According to r2SCAN ΔSCF on r2SCAN+rVV10 geometries, a surface Zr atom (bonded to 6 O, and to O of the adsorbate; 1.6 Å below the adsorbate-free surface's top heavy atom) beside reacted MeSO3H (split into CH3O3S (on Zr) and H (on O)) on surface-hydroxylated m-ZrO₂(1̄11) (4.5 OH_br/nm²) (areal coverage of 0.75 per square nanometer) (remark: its lab check passed, but had no case like this; its calibration, in a metal, may not carry over; other products may be lower; less sure for a transition metal in a compound) has a Zr 3d5/2 BE (vs. E_vac of the adsorbate-free surface, one-point calibration to experiment) of 185.87 eV.

According to PBEsol ΔSCF on r2SCAN+rVV10 geometries, a Zr atom (in C6H18N3Zr; bonded to 3 N, and to 2 O of the surface) of the adsorbed product of the step O-H* + Zr(NMe2)4 → O-Zr(NMe2)3* + HNMe2 on (101)-oriented α-cristobalite SiO₂ with a single-silanol surface concentration of 4.9 × 10¹⁴ cm⁻² (areal coverage of 0.61 per square nanometer) (remark: its lab check passed, but had no case like this; its calibration, in a metal, may not carry over; the product may have lower forms; less sure for a transition metal in a compound) has a Zr 3d5/2 BE (vs. E_vac of the adsorbate-free surface, one-point calibration to experiment) of 185.85 eV.